According to r²SCAN+rVV10, rock-salt Zn0.67Mg0.33O with 4.17% Ce substitution and 4.17% compensating cation vacancies (both per cation site) (unstressed, disorder represented by a single Zn28Mg16Ce2O48 quasirandom cell) has a volume per cation site of 19.55 Å³.
According to r²SCAN+rVV10, Pca21-phase ZrO2 with magnesium on 3.12% of its cation sites, 1.56% of its O sites vacant to compensate and a further 3.12% vacant without compensation (unstressed, disorder represented by a single Zr31MgO61 quasirandom cell) has a volume per cation site of 33.69 Å³ and a mean polar displacement of the anions from their fluorite sites of 0.269 Å.